DFT results

Compound, Space group, System, Theory, Extinction ratio of the wire grid at 365 nm [dB], Optical transmission through the wire-grid polarizer (WGP) at 365 nm [%]
GdAg4Cd, F-43m, -, "Meep, on r2SCAN", 22.5, 67
LaHg2Te, Cmcm, -, "Meep, on r2SCAN+rVV10", 29.2, 65
pseudobrookite ferric titanate, -, "gap: G0W0, wavelength: 365, period: 100, width: 30, height: 150", "Meep, on r2SCAN+U with the gap of VASP's G₀W₀@r2SCAN", 8.2, 83
Ga3Se4, P-43m, -, "Meep, on r2SCAN+rVV10", 11.5, 78
Fe3Ni8, C2/m, -, "Meep, on r2SCAN", 27.9, 71
AlTa2Se6, C2/m, -, "Meep, on r2SCAN+rVV10", 10.9, 74
Ta2V3Si, P6_3/mmc, -, "Meep, on r2SCAN", 32.8, 66
Nd3Pd6Sb5, Pmmn, -, "Meep, on r2SCAN", 24.8, 65
MgV2O6 (magnesium metavanadate), P-1, -, "Meep, on r2SCAN+U with the gap of HSE06", 0.2, 96
half-Heusler MgPdSb, F-43m, "gap: HSE06, wavelength: 365, period: 100, width: 30, height: 200", "Meep, on r2SCAN", 51.3, 55
YNiSi, P4/nmm, -, "Meep, on r2SCAN", 24.6, 66
Y6IrSe5, C2/m, -, "Meep, on r2SCAN", 15.7, 72
Ti2MoCu, P4/mmm, -, "Meep, on r2SCAN", 35.0, 65
AlTi4ON2, P6_3/mmc, -, "Meep, on r2SCAN", 17.7, 62
Li2Y4InGe4, C2/m, -, "Meep, on r2SCAN", 30.4, 65
Co2VSi, Fm-3m, -, "Meep, on r2SCAN", 39.3, 70
Ac2MgO2, I4/mmm, -, "Meep, on r2SCAN", 10.8, 56
polydymite (trinickel tetrasulfide), -, -, "Meep, on r2SCAN", 20.6, 64
Ti4CN3, R-3m, -, "Meep, on r2SCAN", 19.1, 69
Mn5Al, Cmmm, -, "Meep, on r2SCAN", 28.9, 66
Sr2Ti2As2OF2, I4/mmm, "gap: own, wavelength: 365, period: 100, width: 30, height: 150", "Meep, on r2SCAN", 19.9, 68
Y2Ni5Zn12, R-3m, -, "Meep, on r2SCAN", 26.0, 66
ErMgTl, P-62m, "gap: HSE06, wavelength: 365, period: 40, width: 12, height: 150", "Meep, on r2SCAN", 30.7, 81
LuHgIn, P6_3mc, -, "Meep, on r2SCAN", 35.5, 67